Relaxed structures from a DFT study of As on Ga's site near the interface of pseudomorphic In0.5Ga0.5As on InP(001)

They can include metastable forms and reference structures, such as a clean host or a free molecule. Learned potentials proposed many of the starting structures, and made any amorphous part.

A periodic cell (As57Ga23In72P40), relaxed in HSE06:
192
Lattice="11.8138 0 0 0 11.8138 0 0 0 35.5036" pbc="T T T"
As 4.376 1.565 0.739
As 10.282 1.566 0.742
As 1.53 4.343 0.739
As 7.438 4.342 0.742
As 4.375 7.473 0.742
As 10.285 7.47 0.738
As 1.531 10.248 0.742
As 7.435 10.252 0.738
In 5.905 0.001 2.183
In 11.813 0 2.183
Ga 2.953 2.954 2.21
Ga 8.86 2.954 2.217
In 0.001 5.906 2.183
In 5.907 5.908 2.183
Ga 2.953 8.861 2.217
Ga 8.86 8.861 2.204
As 1.598 1.462 3.659
As 7.502 1.46 3.666
As 4.307 4.445 3.659
As 10.218 4.447 3.666
As 1.597 7.367 3.667
As 7.507 7.373 3.656
As 10.213 10.347 3.656
As 4.308 10.355 3.667
Ga 2.95 0.003 5.143
In 0.003 2.951 5.117
In 5.903 2.956 5.117
Ga 2.956 5.904 5.142
Ga 8.861 5.916 5.136
In 5.911 8.861 5.115
In 11.809 8.86 5.115
Ga 8.858 11.805 5.136
As 4.32 1.479 6.599
As 10.233 1.461 6.583
As 1.586 4.428 6.598
As 7.487 4.446 6.583
As 4.331 7.382 6.592
As 10.23 7.385 6.604
As 1.575 10.339 6.592
As 7.489 10.336 6.604
Ga 8.86 2.953 8.011
Ga 2.953 8.861 8.037
In 5.901 0 8.078
Ga 2.953 2.954 8.063
In 0.005 5.907 8.078
In 5.913 5.915 8.081
Ga 8.86 8.861 8.065
In 11.806 11.806 8.082
As 1.587 1.48 9.536
As 7.492 1.519 9.501
As 4.319 4.427 9.536
As 10.228 4.386 9.499
As 1.608 7.393 9.523
As 4.298 10.327 9.523
As 7.506 7.392 9.552
As 10.213 10.329 9.553
Ga 8.843 0.049 10.961
In 0.001 2.952 11.016
In 5.905 2.955 11.016
Ga 2.962 5.913 10.995
Ga 8.876 5.856 10.959
In 0.007 8.841 11.006
In 5.899 8.878 11.005
Ga 2.943 11.808 10.996
As 10.313 7.236 12.417
As 7.405 10.482 12.419
As 4.302 1.474 12.469
As 10.223 1.466 12.479
As 1.604 4.433 12.468
As 7.497 4.442 12.478
As 4.331 7.378 12.481
As 1.573 10.343 12.482
Ga 2.954 2.954 13.914
Ga 8.86 2.954 13.926
Ga 2.953 8.861 13.923
As 8.862 8.863 13.915
In 5.866 0.048 13.991
In 11.804 -0.001 13.978
In 0.04 5.86 13.99
In 5.916 5.91 13.976
As 1.597 1.504 15.419
As 7.497 1.519 15.431
As 4.31 4.406 15.419
As 10.223 4.39 15.43
As 1.599 7.412 15.422
As 4.306 10.31 15.423
As 7.493 7.375 15.509
As 10.227 10.351 15.514
Ga 2.949 0 16.863
Ga 8.837 0.043 16.907
In 0.005 2.944 16.934
In 5.901 2.966 16.934
Ga 2.958 5.91 16.863
Ga 8.884 5.868 16.905
In 0.017 8.842 16.954
In 5.89 8.882 16.953
As 4.365 1.384 18.354
As 10.276 1.399 18.384
As 1.541 4.526 18.354
As 7.444 4.513 18.382
As 4.362 7.29 18.366
As 10.278 7.285 18.374
As 1.545 10.434 18.367
As 7.443 10.439 18.375
In 2.953 2.955 19.916
In 8.86 2.956 19.948
In 2.954 8.862 19.929
In 8.86 8.862 19.927
In 5.898 0.008 19.972
In 0.008 5.902 19.971
In 5.905 5.912 19.969
In 0.001 11.812 19.969
P 1.472 1.5 21.415
P 7.374 1.494 21.428
P 4.435 4.409 21.415
P 10.347 4.416 21.428
P 1.472 7.405 21.422
P 7.376 7.407 21.419
P 4.435 10.319 21.422
P 10.344 10.316 21.419
In 2.952 0.004 22.876
In 0.003 2.953 22.915
In 5.904 2.956 22.915
In 2.955 5.906 22.876
In 8.861 5.913 22.88
In 0 8.86 22.915
In 5.907 8.863 22.915
In 8.86 11.811 22.88
P 4.423 1.472 24.365
P 10.332 1.47 24.363
P 1.483 4.438 24.365
P 7.388 4.44 24.363
P 4.425 7.377 24.363
P 10.332 7.379 24.368
P 1.481 10.346 24.363
P 7.388 10.344 24.368
In 0 0.001 25.838
In 5.906 0.002 25.838
In 2.953 2.955 25.839
In 8.86 2.955 25.835
In 0 5.907 25.838
In 5.907 5.908 25.838
In 2.953 8.861 25.836
In 8.86 8.862 25.841
P 1.475 1.477 27.306
P 7.382 1.478 27.306
P 4.432 4.432 27.307
P 10.338 4.431 27.306
P 1.476 7.385 27.306
P 7.382 7.384 27.307
P 4.431 10.338 27.306
P 10.338 10.339 27.308
In 2.953 0.001 28.78
In 8.86 0.002 28.78
In 0 2.954 28.779
In 5.907 2.955 28.779
In 2.953 5.908 28.78
In 8.86 5.907 28.78
In 0 8.861 28.779
In 5.906 8.861 28.779
P 4.425 1.485 30.248
P 10.332 1.485 30.248
P 1.482 4.424 30.248
P 7.388 4.424 30.248
P 4.425 7.392 30.248
P 10.332 7.391 30.248
P 1.481 10.331 30.248
P 7.388 10.331 30.248
In -0.001 0.001 31.702
In 5.906 0.001 31.702
In 2.953 2.954 31.74
In 8.86 2.954 31.739
In 0 5.907 31.702
In 5.907 5.908 31.702
In 2.953 8.861 31.739
In 8.86 8.861 31.74
P 1.47 1.456 33.192
P 7.378 1.457 33.191
P 4.436 4.452 33.192
P 10.342 4.451 33.191
P 1.471 7.363 33.191
P 7.377 7.363 33.193
P 4.435 10.359 33.191
P 10.342 10.359 33.193
In 5.907 2.954 34.643
In 11.812 2.954 34.643
In 0.001 8.861 34.642
In 5.905 8.861 34.642
In 2.952 0 34.691
In 8.86 0.002 34.691
In 2.954 5.908 34.691
In 8.86 5.906 34.691

A periodic cell (As57Ga23In72P40, charge -1, net moment 1 μB), relaxed in HSE06:
192
Lattice="11.8138 0 0 0 11.8138 0 0 0 35.5036" pbc="T T T"
As 4.375 1.571 0.736
As 10.28 1.573 0.741
As 7.436 4.349 0.741
As 1.528 4.351 0.735
As 4.374 7.48 0.74
As 10.284 7.476 0.734
As 1.529 10.255 0.741
As 7.432 10.262 0.732
In 5.904 0.009 2.186
In 11.811 0.008 2.186
Ga 2.952 2.963 2.208
Ga 8.859 2.962 2.22
In 0.001 5.915 2.185
In 5.906 5.916 2.186
Ga 2.952 8.869 2.22
Ga 8.857 8.871 2.199
As 7.503 7.393 3.649
As 1.598 1.474 3.654
As 7.499 1.47 3.665
As 4.304 4.454 3.655
As 10.216 4.458 3.663
As 1.595 7.377 3.666
As 4.307 10.364 3.666
As 10.208 10.354 3.651
Ga 2.948 0.016 5.143
In 0.004 2.964 5.119
In 5.899 2.967 5.121
Ga 2.955 5.914 5.146
Ga 8.86 5.939 5.13
In 5.907 8.872 5.125
In 11.805 8.871 5.119
Ga 8.854 11.81 5.137
As 4.315 1.49 6.598
As 10.233 1.467 6.569
As 1.585 4.441 6.599
As 7.477 4.479 6.563
As 4.324 7.392 6.593
As 10.23 7.396 6.604
As 7.485 10.347 6.608
As 1.571 10.354 6.584
Ga 8.854 2.979 7.971
Ga 2.94 8.873 8.04
In 5.889 0.007 8.091
In 11.806 0.006 8.086
Ga 2.951 2.966 8.072
In 0.005 5.92 8.09
In 5.909 5.932 8.095
Ga 8.859 8.871 8.075
As 1.585 1.493 9.54
As 7.48 1.576 9.452
As 4.311 4.443 9.543
As 10.229 4.374 9.475
As 1.597 7.414 9.535
As 4.282 10.329 9.522
As 10.205 10.356 9.55
As 7.503 7.406 9.559
Ga 8.833 0.133 10.92
Ga 8.868 5.831 10.936
In 0.003 2.967 11.029
In 5.897 2.962 11.025
Ga 2.965 5.939 11.017
In 5.916 8.921 11.027
In 11.81 8.877 11.025
Ga 2.934 11.809 11.008
As 7.439 10.562 12.339
As 10.32 7.19 12.375
As 4.299 1.473 12.475
As 10.238 1.474 12.48
As 7.489 4.446 12.482
As 1.598 4.454 12.482
As 4.356 7.388 12.493
As 1.562 10.36 12.509
As 8.595 8.538 13.612
Ga 2.926 2.934 13.918
Ga 8.859 2.952 13.924
Ga 2.957 8.859 13.926
In 5.906 0.049 13.974
In 0.035 5.872 14.031
In 5.908 5.891 14.02
In 11.725 11.752 14.041
As 1.579 1.464 15.411
As 7.515 1.516 15.444
As 4.278 4.378 15.426
As 1.591 7.438 15.447
As 10.068 10.228 15.385
As 4.341 10.299 15.414
As 10.222 4.374 15.45
As 7.508 7.261 15.572
Ga 8.914 0.002 16.864
In 0.014 2.919 16.935
In 5.898 2.948 16.928
Ga 2.948 5.908 16.864
In 5.933 8.85 16.939
In 11.749 8.908 16.891
Ga 2.954 11.788 16.851
Ga 8.876 5.808 16.975
As 4.364 1.362 18.353
As 10.278 1.391 18.397
As 1.54 4.516 18.359
As 7.435 4.452 18.433
As 4.369 7.285 18.362
As 10.296 7.276 18.374
As 1.535 10.409 18.35
As 7.461 10.442 18.361
In 2.957 2.941 19.907
In 2.947 8.848 19.912
In 8.861 8.849 19.906
In 8.866 2.917 19.98
In 0.011 5.898 19.97
In 5.902 5.9 19.967
In 0.012 11.801 19.955
In 5.906 11.797 19.957
P 1.475 1.49 21.419
P 7.367 1.461 21.45
P 4.434 4.396 21.421
P 10.351 4.41 21.439
P 1.478 7.393 21.43
P 7.378 7.4 21.419
P 4.431 10.305 21.418
P 10.348 10.303 21.414
In 0.007 2.945 22.912
In 5.904 2.944 22.913
In 2.957 5.894 22.876
In 8.862 5.908 22.875
In 0.001 8.852 22.907
In 5.906 8.854 22.905
In 2.956 11.807 22.869
In 8.866 11.786 22.88
P 4.423 1.462 24.371
P 10.334 1.459 24.365
P 1.485 4.429 24.372
P 7.389 4.432 24.365
P 4.428 7.369 24.366
P 10.333 7.374 24.372
P 1.483 10.338 24.364
P 7.388 10.328 24.374
In 2.955 2.947 25.839
In 8.862 2.947 25.83
In 0.001 5.902 25.834
In 5.909 5.902 25.835
In 2.955 8.855 25.831
In 8.862 8.852 25.842
In 0.003 11.808 25.834
In 5.909 11.808 25.834
P 1.475 1.472 27.311
P 7.383 1.474 27.307
P 4.433 4.427 27.309
P 10.338 4.426 27.307
P 1.476 7.381 27.308
P 7.382 7.377 27.313
P 4.431 10.333 27.308
P 10.339 10.335 27.31
In 8.861 -0.001 28.778
In 0 2.952 28.777
In 5.909 2.951 28.777
In 2.955 5.906 28.777
In 8.862 5.903 28.779
In 0.002 8.858 28.777
In 5.907 8.858 28.778
In 2.955 11.811 28.778
P 4.425 1.484 30.249
P 10.332 1.484 30.249
P 1.482 4.423 30.249
P 7.388 4.423 30.249
P 4.425 7.391 30.249
P 10.332 7.391 30.249
P 1.482 10.33 30.249
P 7.388 10.33 30.249
In 0.001 0.002 31.702
In 5.907 0.002 31.702
In 2.954 2.955 31.739
In 8.861 2.955 31.738
In 0.001 5.908 31.702
In 5.907 5.908 31.702
In 2.954 8.862 31.738
In 8.861 8.862 31.739
P 1.47 1.459 33.192
P 7.377 1.46 33.19
P 4.436 4.455 33.192
P 10.342 4.454 33.19
P 1.471 7.366 33.19
P 7.377 7.365 33.192
P 4.434 10.362 33.19
P 10.342 10.362 33.191
In 5.908 2.959 34.644
In 11.812 2.958 34.644
In 0.002 8.865 34.643
In 5.905 8.865 34.642
In 2.952 0.004 34.692
In 8.86 0.008 34.69
In 2.954 5.913 34.691
In 8.86 5.91 34.691

A periodic cell (As57Ga23In72P40, charge -2), relaxed in HSE06:
192
Lattice="11.8138 0 0 0 11.8138 0 0 0 35.5036" pbc="T T T"
As 4.371 1.561 0.734
As 10.277 1.563 0.74
As 1.524 4.343 0.733
As 7.434 4.34 0.74
As 4.371 7.47 0.74
As 10.28 7.463 0.731
As 1.525 10.247 0.74
As 7.426 10.254 0.729
Ga 2.946 2.951 2.208
Ga 8.853 2.95 2.223
In 5.9 5.903 2.191
In 11.809 5.903 2.19
Ga 2.947 8.858 2.223
Ga 8.85 8.857 2.195
In 5.896 11.81 2.191
In 11.805 11.809 2.192
As 7.495 7.382 3.647
As 10.2 10.333 3.643
As 1.593 1.463 3.653
As 7.492 1.458 3.663
As 4.298 4.436 3.654
As 10.21 4.444 3.664
As 1.592 7.364 3.664
As 4.3 10.351 3.668
In 5.89 2.947 5.128
In 11.812 2.949 5.126
Ga 2.952 5.899 5.149
Ga 8.851 5.927 5.132
In 5.899 8.857 5.135
In 11.799 8.857 5.122
Ga 8.846 11.787 5.133
Ga 2.94 0.005 5.151
As 10.227 1.438 6.556
As 4.312 1.468 6.607
As 1.582 4.428 6.598
As 7.467 4.465 6.558
As 4.31 7.378 6.596
As 10.225 7.38 6.601
As 1.559 10.344 6.583
As 7.474 10.337 6.61
Ga 8.848 2.949 7.954
Ga 2.947 2.952 8.079
In 5.902 5.919 8.099
In 11.81 5.899 8.096
Ga 2.93 8.869 8.052
Ga 8.853 8.859 8.075
In 5.871 11.789 8.121
In 11.8 11.807 8.097
As 7.472 1.562 9.447
As 10.225 4.327 9.45
As 1.585 1.478 9.546
As 4.303 4.433 9.548
As 1.574 7.407 9.536
As 7.51 7.385 9.549
As 4.285 10.281 9.551
As 10.195 10.346 9.554
Ga 8.835 0.136 10.931
Ga 8.884 5.803 10.916
In 5.894 2.949 11.032
In 0.002 2.955 11.033
Ga 2.946 5.937 11.018
In 11.791 8.867 11.05
Ga 2.937 11.787 11.014
In 5.966 8.873 11.076
As 7.429 10.58 12.336
As 10.285 7.168 12.36
As 4.29 1.47 12.483
As 10.248 1.465 12.494
As 7.493 4.438 12.471
As 1.582 4.456 12.486
As 4.332 7.383 12.493
As 1.54 10.368 12.524
As 8.377 8.351 13.411
Ga 2.924 2.944 13.924
Ga 8.857 2.951 13.918
Ga 2.943 8.863 13.924
In 5.917 0.065 13.986
In 0.026 5.897 14.032
In 5.942 5.923 13.992
In 11.691 11.726 14.098
As 1.576 1.466 15.409
As 4.284 4.401 15.406
As 10.224 4.382 15.449
As 9.995 10.185 15.357
As 4.342 10.307 15.412
As 7.533 1.525 15.462
As 1.578 7.462 15.462
As 7.507 7.266 15.576
Ga 2.958 5.925 16.85
Ga 2.963 11.805 16.85
Ga 8.99 0.01 16.853
In 0.024 2.934 16.933
In 5.905 2.978 16.909
In 5.959 8.877 16.931
In 11.733 8.984 16.872
Ga 8.896 5.84 16.968
As 4.381 1.383 18.348
As 10.29 1.424 18.419
As 1.552 4.535 18.357
As 7.446 4.476 18.425
As 4.383 7.307 18.353
As 10.321 7.303 18.372
As 1.551 10.427 18.362
As 7.483 10.473 18.358
In 2.966 2.955 19.897
In 2.964 8.862 19.907
In 8.866 8.863 19.891
In 5.92 11.812 19.948
In 0.025 0.007 19.954
In 8.871 2.949 19.982
In 0.022 5.919 19.964
In 5.91 5.919 19.954
P 1.489 1.508 21.425
P 4.443 4.412 21.419
P 10.362 4.433 21.447
P 1.491 7.409 21.433
P 7.386 7.415 21.419
P 4.444 10.323 21.421
P 10.356 10.316 21.413
P 7.376 1.479 21.451
In 2.967 0.007 22.866
In 0.014 2.959 22.908
In 5.911 2.957 22.907
In 2.966 5.906 22.87
In 8.869 5.926 22.872
In 0.008 8.866 22.9
In 5.916 8.868 22.9
In 8.874 11.799 22.872
P 4.431 1.475 24.375
P 10.341 1.47 24.366
P 1.493 4.441 24.376
P 7.397 4.445 24.366
P 4.436 7.38 24.367
P 10.341 7.389 24.375
P 7.397 10.34 24.376
P 1.491 10.35 24.365
In 0.008 0.002 25.831
In 5.915 0.002 25.831
In 2.96 2.956 25.837
In 8.867 2.956 25.825
In 0.006 5.911 25.831
In 5.915 5.91 25.832
In 2.96 8.863 25.827
In 8.867 8.863 25.84
P 1.48 1.478 27.311
P 7.389 1.48 27.308
P 4.438 4.434 27.311
P 10.343 4.432 27.307
P 1.481 7.388 27.308
P 7.388 7.384 27.313
P 4.436 10.339 27.308
P 10.345 10.342 27.312
In 2.957 0 28.776
In 8.864 0.003 28.776
In 0.002 2.955 28.775
In 5.911 2.954 28.775
In 2.957 5.909 28.776
In 8.864 5.906 28.777
In 0.004 8.861 28.776
In 5.909 8.862 28.776
P 4.427 1.485 30.248
P 10.334 1.485 30.249
P 1.484 4.425 30.248
P 7.39 4.424 30.249
P 4.427 7.392 30.249
P 10.334 7.392 30.249
P 1.483 10.331 30.249
P 7.391 10.332 30.249
In -0.001 -0.001 31.702
In 5.906 0 31.702
In 2.953 2.953 31.74
In 8.86 2.953 31.737
In 0 5.906 31.702
In 5.906 5.906 31.701
In 2.952 8.86 31.737
In 8.86 8.86 31.739
P 1.469 1.455 33.191
P 7.376 1.457 33.188
P 10.341 4.449 33.188
P 4.435 4.452 33.191
P 1.47 7.363 33.189
P 7.376 7.361 33.19
P 4.432 10.357 33.188
P 10.341 10.358 33.191
In 5.904 2.952 34.646
In 11.808 2.951 34.645
In 5.9 8.858 34.643
In 11.812 8.858 34.645
In 8.857 0.002 34.691
In 2.95 5.907 34.693
In 8.857 5.901 34.69
In 2.948 11.81 34.693

A periodic cell (As113Ga47In144P80, charge +2), relaxed in HSE06:
384
Lattice="11.8138 11.8138 0 -11.8138 11.8138 0 0 0 35.5036" pbc="T T T"
As -1.537 1.57 0.744
As 1.534 4.339 0.746
As -7.442 7.475 0.746
As -1.538 7.478 0.749
As 4.371 7.478 0.744
As -4.37 10.244 0.75
As 1.535 10.246 0.746
As 7.441 10.245 0.742
As -7.442 13.382 0.746
As -1.535 13.383 0.746
As 4.37 13.385 0.745
As -4.371 16.152 0.744
As 1.536 16.15 0.746
As 7.441 16.152 0.746
As -1.535 19.29 0.742
As 1.535 22.057 0.744
In 0.001 0.001 2.168
Ga -2.954 2.954 2.224
Ga 2.953 2.954 2.224
In -5.908 5.907 2.176
In -0.001 5.908 2.174
In 5.905 5.906 2.168
Ga -8.861 8.86 2.224
Ga -2.954 8.861 2.234
Ga 2.953 8.862 2.224
Ga 8.86 8.861 2.22
In -5.907 11.814 2.174
In 0 11.814 2.176
In 5.906 11.814 2.17
Ga -2.953 14.768 2.224
Ga 2.953 14.768 2.228
In 0 17.721 2.169
As -1.6 4.456 3.671
As 4.31 4.456 3.669
As -4.313 7.357 3.679
As 1.596 7.362 3.671
As -7.504 10.36 3.671
As -1.595 10.365 3.679
As 4.309 10.365 3.67
As 10.216 10.362 3.666
As -10.218 13.265 3.669
As -4.308 13.266 3.671
As 1.598 13.266 3.676
As 7.502 13.266 3.67
As -1.595 16.269 3.67
As 4.309 16.269 3.676
As -4.31 19.173 3.667
As 1.597 19.17 3.67
In -0.001 2.955 5.105
In -5.911 8.86 5.116
In 0.003 8.861 5.116
In 5.905 8.859 5.101
Ga 8.862 11.815 5.147
In -5.907 14.766 5.106
In -0.001 14.768 5.112
In 5.907 14.767 5.112
Ga -2.955 17.721 5.147
In 0.001 20.676 5.101
Ga -2.954 5.904 5.161
Ga 2.951 5.907 5.15
Ga -8.859 11.814 5.15
Ga -2.953 11.818 5.161
Ga 2.955 11.814 5.16
Ga 2.951 17.721 5.159
As -4.325 4.414 6.617
As 1.583 4.422 6.602
As -1.586 7.395 6.607
As 4.321 7.398 6.602
As -10.228 10.324 6.603
As -4.322 10.327 6.607
As 1.59 10.33 6.617
As 7.489 10.329 6.601
As -7.491 13.3 6.603
As -1.583 13.308 6.617
As 4.323 13.302 6.613
As 10.226 13.3 6.604
As -4.319 16.235 6.604
As 1.583 16.234 6.614
As -1.582 19.206 6.6
As 4.316 19.206 6.617
In 5.893 5.895 8.05
Ga 8.86 8.861 8.048
In 0.013 0.012 8.05
Ga -2.948 2.949 8.079
Ga 2.953 2.954 8.062
In -5.907 5.908 8.073
In -0.003 5.907 8.061
Ga -8.863 8.866 8.078
Ga -2.954 8.861 8.074
Ga 2.956 8.855 8.079
In -5.905 11.815 8.062
In -0.001 11.814 8.073
In 5.909 11.813 8.065
Ga -2.959 14.773 8.08
Ga 2.953 14.768 8.079
In -0.003 17.724 8.065
As -1.593 4.435 9.544
As 4.311 4.431 9.539
As -4.314 7.382 9.544
As 1.585 7.383 9.542
As -7.493 10.339 9.543
As -1.593 10.34 9.544
As 10.227 10.337 9.526
As -10.219 13.291 9.539
As -4.314 13.287 9.544
As -4.322 19.198 9.525
As 4.324 10.348 9.557
As 1.592 13.29 9.551
As 7.492 13.276 9.562
As 4.314 16.246 9.551
As -1.585 16.261 9.565
As 1.583 19.188 9.558
In 0.011 2.967 10.993
Ga -2.952 5.912 11.01
Ga 2.934 5.895 10.995
In 5.874 8.804 10.991
In -5.9 8.862 11.007
In -0.008 8.859 11.007
Ga -8.842 11.827 10.994
Ga -2.955 11.81 11.01
Ga 2.945 11.811 11.021
Ga 8.925 11.837 10.99
In -5.919 14.755 10.992
In -0.003 14.758 11.018
In 5.91 14.777 11.017
Ga -3.022 17.698 10.99
Ga 2.96 17.724 11.021
In 0.032 20.732 10.992
As -4.322 4.445 12.484
As 1.58 4.439 12.484
As -1.588 7.379 12.482
As 4.289 7.373 12.483
As -10.197 10.348 12.484
As -4.32 10.343 12.482
As 1.573 10.345 12.484
As 7.478 10.34 12.494
As -7.488 13.282 12.483
As -1.586 13.277 12.485
As 4.326 13.282 12.48
As 10.235 13.303 12.485
As -4.33 16.232 12.486
As 1.581 16.253 12.481
As -1.572 19.196 12.494
As 4.333 19.19 12.484
Ga -2.954 2.975 13.933
Ga 2.953 2.954 13.918
In 5.873 5.883 13.92
Ga -8.829 8.861 13.933
Ga -2.954 8.861 13.933
Ga 2.922 8.86 13.933
As 8.86 8.861 13.944
In -11.78 11.839 13.92
Ga -2.953 14.747 13.934
In -5.9 5.911 13.983
In -0.008 5.911 13.968
In -5.9 11.811 13.968
In -0.007 11.81 13.983
In 5.869 11.841 14.038
Ga 2.953 14.767 13.951
In 0.037 17.695 14.037
As -1.598 4.412 15.423
As 4.312 4.407 15.426
As -4.307 7.41 15.425
As 1.585 7.407 15.424
As -7.492 10.315 15.424
As -1.601 10.311 15.424
As 4.272 10.318 15.427
As 10.227 10.312 15.428
As -10.218 13.314 15.425
As -4.309 13.309 15.423
As 1.593 13.313 15.425
As 7.493 13.339 15.423
As -1.589 16.198 15.424
As 4.313 16.223 15.425
As -4.323 19.225 15.429
As 1.633 19.219 15.426
In -0.002 2.964 16.913
Ga -2.955 5.912 16.87
Ga 2.944 5.91 16.858
In -5.899 8.86 16.924
In -0.009 8.862 16.924
In 5.869 8.924 16.947
Ga -8.852 11.811 16.858
Ga -2.952 11.809 16.87
Ga 2.932 11.827 16.891
Ga 8.786 11.844 16.893
In -5.905 14.758 16.914
In 0.013 14.753 16.942
In 5.892 14.783 16.942
Ga -2.884 17.693 16.895
Ga 2.973 17.709 16.891
In 0.036 20.613 16.946
As 1.538 4.522 18.347
As 4.381 7.283 18.337
As -10.288 10.437 18.337
As -7.445 13.198 18.347
As 10.287 13.18 18.329
As -4.379 16.352 18.332
As -4.368 4.525 18.354
As -1.538 7.29 18.352
As -4.37 10.431 18.352
As 1.526 10.428 18.357
As 7.436 10.43 18.378
As -1.539 13.196 18.354
As 4.368 13.199 18.359
As 1.538 16.336 18.359
As -1.531 19.106 18.377
As 4.379 19.107 18.356
In 2.953 2.954 19.91
In -2.954 8.861 19.913
In 2.956 8.863 19.909
In 8.86 8.861 19.942
In -2.95 14.774 19.907
In 2.953 14.768 19.927
In 8.857 14.759 19.906
In 2.951 20.672 19.909
In -5.905 5.906 19.969
In -0.001 5.907 19.957
In 5.91 5.912 19.966
In -5.906 11.814 19.957
In -0.003 11.816 19.969
In 5.891 11.827 19.985
In 11.81 11.808 19.966
In 0.014 17.709 19.984
P 1.469 1.498 21.4
P -1.47 4.4 21.396
P -4.435 7.406 21.406
P 1.475 7.403 21.397
P 7.375 7.404 21.415
P -7.383 10.318 21.398
P -1.473 10.315 21.407
P 4.432 10.312 21.412
P -4.438 13.321 21.397
P 1.469 13.312 21.411
P 7.382 13.313 21.41
P -7.377 16.224 21.4
P -1.475 16.223 21.411
P 4.437 16.223 21.411
P 1.474 19.224 21.412
P -1.469 22.131 21.416
In -0.001 2.953 22.904
In -2.953 5.903 22.862
In 2.954 5.908 22.866
In -5.91 8.861 22.901
In 0.002 8.86 22.901
In 5.904 8.863 22.916
In -8.861 11.814 22.867
In -2.955 11.818 22.863
In 2.95 11.814 22.875
In 8.859 11.816 22.88
In -5.907 14.769 22.904
In -0.001 14.766 22.912
In 5.907 14.77 22.911
In -2.953 17.72 22.88
In 2.956 17.721 22.875
In 0.003 20.673 22.917
P 1.482 4.437 24.349
P -1.48 7.374 24.346
P -4.428 10.348 24.347
P -7.39 13.285 24.35
P -4.422 4.438 24.354
P 4.423 7.374 24.356
P -10.331 10.347 24.357
P 1.48 10.342 24.355
P 7.388 10.344 24.36
P -1.486 13.283 24.354
P 4.426 13.283 24.355
P 10.334 13.285 24.357
P -4.428 16.251 24.357
P 1.481 16.253 24.355
P -1.482 19.191 24.36
P 4.426 19.194 24.355
In 0 0.001 25.836
In -2.953 2.955 25.834
In 2.953 2.954 25.83
In -5.906 5.908 25.831
In 0 5.907 25.829
In 5.906 5.907 25.836
In -8.86 8.861 25.834
In -2.954 8.861 25.822
In 2.952 8.86 25.833
In 8.86 8.861 25.838
In -5.908 11.815 25.829
In -0.002 11.813 25.831
In 5.905 11.815 25.837
In -2.955 14.767 25.833
In 2.953 14.768 25.832
In 0.001 17.72 25.837
P 1.476 1.479 27.301
P -1.474 4.431 27.299
P 4.43 4.429 27.301
P -4.43 7.386 27.296
P 1.474 7.383 27.299
P 7.381 7.383 27.303
P -7.382 10.339 27.299
P -1.478 10.335 27.296
P 4.43 10.337 27.302
P 10.339 10.338 27.303
P -4.433 13.29 27.299
P 1.474 13.29 27.299
P 7.383 13.292 27.302
P -1.477 16.244 27.302
P 4.432 16.245 27.299
P 1.476 19.199 27.302
In 0 2.955 28.775
In -2.953 5.909 28.773
In 2.952 5.907 28.776
In -5.906 8.861 28.773
In -0.002 8.861 28.773
In 5.905 8.861 28.778
In -8.86 11.815 28.776
In -2.954 11.813 28.774
In 2.952 11.814 28.776
In 8.86 11.815 28.778
In -5.908 14.766 28.775
In 0 14.766 28.775
In 5.906 14.769 28.775
In -2.954 17.72 28.778
In 2.955 17.721 28.776
In 0.001 20.675 28.778
P -1.482 1.486 30.247
P -4.425 4.425 30.245
P 1.481 4.424 30.247
P -7.387 7.392 30.245
P -1.483 7.392 30.246
P 4.423 7.391 30.247
P -10.331 10.331 30.247
P -4.425 10.33 30.246
P 1.48 10.33 30.245
P 7.388 10.331 30.247
P -7.389 13.298 30.248
P -1.483 13.296 30.245
P 4.424 13.299 30.245
P -4.426 16.236 30.247
P 1.482 16.237 30.245
P -1.482 19.205 30.247
In 0 0.001 31.7
In -2.954 2.956 31.737
In 2.953 2.954 31.738
In -5.906 5.908 31.7
In -0.001 5.908 31.7
In 5.905 5.906 31.7
In -8.859 8.86 31.737
In -2.954 8.861 31.738
In 2.951 8.861 31.737
In 8.86 8.861 31.737
In -5.906 11.813 31.7
In -0.001 11.813 31.7
In 5.905 11.815 31.7
In -2.954 14.766 31.737
In 2.953 14.768 31.737
In 0.001 17.72 31.7
P -1.472 4.453 33.195
P 4.435 4.452 33.195
P -4.436 7.363 33.195
P 1.469 7.363 33.195
P -7.377 10.358 33.195
P -1.472 10.359 33.195
P 4.434 10.36 33.193
P 10.343 10.359 33.193
P -10.343 13.27 33.195
P -4.436 13.268 33.195
P 1.47 13.269 33.193
P 7.377 13.271 33.193
P -1.471 16.265 33.193
P 4.436 16.266 33.193
P -4.437 19.176 33.193
P 1.472 19.176 33.193
In 0 2.955 34.642
In -5.906 8.861 34.645
In -0.002 8.861 34.645
In 5.906 8.861 34.64
In -5.907 14.767 34.642
In 0 14.767 34.642
In 5.906 14.769 34.642
In 0 20.674 34.64
In -2.954 5.908 34.692
In 2.952 5.908 34.689
In -8.86 11.814 34.689
In -2.954 11.813 34.692
In 2.952 11.815 34.689
In 8.86 11.815 34.687
In -2.954 17.721 34.687
In 2.954 17.72 34.689
